Within r2SCAN, Ge_{i} diffusion in tetragonal tungsten disilicide (I4/mmm) is found to have a magnetic moment of Ge (at the transition state) of 0 μB, a relaxation volume (at the transition state) of 28.9 Å³, a shortest Ge-W distance (at the transition state) of 2.61 Å and a shortest Ge-Si distance (at the transition state) of 2.63 Å.